Calculated properties

crystal & symmetry & method & m$_h$* (lightest in-plane direction, r2SCAN) [m0] & r²SCAN valence-band effective mass ratio in the layer plane (heaviest to lightest direction) \\
\hline
Ga1 In1 S3 & Cmc2$_1$ & derived from a calculation of effective masses (r2SCAN on HSE06+D3's structure, without spin-orbit coupling) & 1.01 & 2.5 \\